First-principles data

Within r²SCAN+rVV10, CsTlTe (C2/m) is found to have a volume of 46.2 Å³/atom.
Within r²SCAN+U, Y3Ga3Cr2O12 (Ia-3d) is found to have a volume of 11.6 Å³/atom.
Within DFT-r2SCAN, Fe2Pd6Ag (C2/m) is found to have a volume of 14.7 Å³/atom.
La6CN3F2 (C2/m) was studied in DFT-r2SCAN, where its volume equals 18.8 Å³/atom.
LaAu2GaAl4 (P4/nmm) was studied in DFT-r2SCAN, where its volume equals 19.6 Å³/atom.
Sm4MgRh (F-43m) was studied in DFT-r2SCAN, where its volume equals 28.3 Å³/atom.
Within DFT-r2SCAN, BaNiIn2 (Cmcm) is found to have a volume of 25.9 Å³/atom.
Within r²SCAN+rVV10, Sn4As3Se (Cmmm) is found to have a volume of 24.1 Å³/atom.
Within DFT-r2SCAN, Y3ScAs4 (P2/c) is found to have a volume of 23.7 Å³/atom.
Within r²SCAN+U, MgCo4P12O36 (P1) is found to have a volume of 11.6 Å³/atom.
V6NiGe (Pm-3) was studied in DFT-r2SCAN, where its volume equals 12.9 Å³/atom.
YNbSn (P4/nmm) was studied in DFT-r2SCAN, where its volume equals 24.0 Å³/atom.